PBEsol predicts that Lu8O11 (Cc) has a net moment of 0.0 μB per atom.
HSE06 predicts that BaIrF₆ (R3̄) (remark: the magnetic order is undecided) has a net moment of 0.1 μB per atom.
r2SCAN+rVV10 gives MgSc₂HfTe₆ (Fdd2) a net moment of 0.0 μB per atom.
r2SCAN+rVV10 gives GeSi₁₁C₁₂ (P3m1) a net moment of 0.0 μB per atom.
r2SCAN+D4 gives LiGeSeS (P1̄) a net moment of 0.0 μB per atom.
r2SCAN+rVV10 predicts that SnV2Br6 (P2/m) has a net moment of 0.0 μB per atom.
r2SCAN gives Na₂Ru₂O₇ (Ima2) a net moment of 0.0 μB per atom.
r2SCAN+rVV10 predicts that Li2MgSnSe4 (P212121) has a net moment of 0.0 μB per atom.